Computed values

[r²SCAN + spin-orbit coupling] Li2AgVSe4 (I-4): valence spin splitting = 18 meV, valence spin splitting coefficient α = 0.29 eV Å, conduction spin splitting = 0.00 meV
[r²SCAN + spin-orbit coupling] AgIn(SeO4)2 (R-3): valence spin splitting = 0.00 meV, valence spin splitting coefficient α = 0.00 eV Å, conduction spin splitting = 0.00 meV, conduction spin splitting coefficient α = 0.00 eV Å